With DFT (r2SCAN), we obtain for SrLa2HfO6 (R3, no. 146) (temp. 600 K) a lattice thermal conductivity (a) of 2.7 W/(m K), a lattice thermal conductivity (b) of 2.7 W/(m K) and a lattice thermal conductivity (c) of 1.9 W/(m K).